DFT results

HSE predicts that interstitial argon (Ar_i) in MgZnO2 (space group Pmc21) (ordered alloy, elemental reference states for all atomic chemical potentials) (remark: a lower state may be missing; not checked against measurements) has a formation energy with the Fermi level at midgap of 5.46 eV, a most stable charge state with the Fermi level at midgap of 0.00 e and a defect formation energy at the valence band maximum (q = 0) of 5.46 eV.